Simulation summary

Formula & System & Theory & Remark & Electronic energy of the S = 3/2 state relative to the S = 1/2 state [eV] \\
\hline
gaseous RhCp(NMe3)⁻ & doublet, anion of: (cyclopentadienyl)(trimethylamine)rhodium & r²SCAN-D4//ωB97X-D3(BJ) & a ground state's spin is unsure; the ion is at best metastable & 0.36 \\